Simulation summary

crystal, symmetry, functional, remark, hole mass (harmonic mean over directions) [m_e]
NaAgI6, P-1, GLLB-SC, doubtful, 0.963
Cl4 H2 Pb2, "P21/c, no. 14", r²SCAN+rVV10, -, 1.153